Calculated properties

Formula & Symmetry & Functional & Result \\
\hline
KZr2S3 & P-3m1 & r2SCAN & density 4.17 g/cm³; energy above competing phases 36 meV/atom; cohesive energy 5.27 eV/atom; states at Fermi level 0.24 per eV per atom \\
Na4Mo3Te5 & P21/c & r2SCAN & bulk modulus 24 GPa \\